## SnS2 (tin disulfide) (space group R-3m, No. 166), two-dimensional structure, number of layers: 2
HSE06+D3 results
computed lowest direct bandgap: 2.703 eV
hole effective mass (harmonic mean over directions): 0.476 mₑ
experiment: bulk SnS2 (CdI2 type (C6), P-3m1): smallest direct gap = 2.88 eV (direct transition, optical absorption)

## IrCuAl2 (space group Cmme), (110) surface, 8.6 Å film
rev-vdW-DF2 results
remark: doubtful: it includes the strain energy of another functional's geometry
surface formation energy: 1.8 J m⁻²

## full-Heusler FeCo2Ge, point defect Ti(Fe), substituted fraction x = 1/8
r2SCAN meta-GGA results
substitutional energy: -0.9 eV

## Mg2ZnN2 (space group I4/mmm, No. 139), (1 0 0) face, 6.3-Å-thick slab
r2SCAN meta-GGA results
computed E_g: 0.0 eV

## Y2AuZn7 (space group C222, No. 21), point defect Al(Zn) (site 2 of 5), substituted fraction x = 1/21
HSE06 hybrid DFT results
N(E) within ~0.4 eV of E_F: 0.428 states/eV per atom

## wurtzite MgSe (space group P63mc), C substituting for Se, 1 in 24
HSE06 hybrid DFT results
remark: doubtful
computed largest eigenvalue gap in the neighborhood of the Fermi level: 1.653 eV
experiment: undoped MgSe (zinc blende, F-43m): band gap = 4.05 eV (300 K)

## CoGa2Al6 (space group P31m), neutral Al-on-Ga antisite, 54-atom cell
HSE06 hybrid DFT results
N(E) within ~0.4 eV of E_F: 0.221 states/eV per atom

## CaCu3Si2Ge2O12 (space group C2/m, No. 12)
MACE-MPA-0 (machine-learned potential) results
modulus of rigidity (Hill average): 127.9 GPa
Young's modulus (Voigt–Reuss–Hill average): 320.4 GPa
largest normal-mode wavenumber at the simulation cell's Brillouin-zone center: 665.4 cm-1
mixing enthalpy with respect to Im-3 CaCu3Ge4O12 and Im-3 CaCu3Si4O12: 4.061 meV/atom
Hill-averaged Poisson ratio: 0.253
longitudinal acoustic velocity (polycrystalline average): 8.327 km/s